Crystal; System; Method; Remark; ⁷¹Ga C_Q [MHz]
melt-quenched amorphous InGaZnO4 (quench rate 270 K/ps); Ga atom (bonded to 4 O at 1.80 to 1.91 Å) (the lower in coupling of 2 such), no defects, quench #7; LAK on r2SCAN geometries; "such values missed their lab check; a learned potential made the glass"; 22.2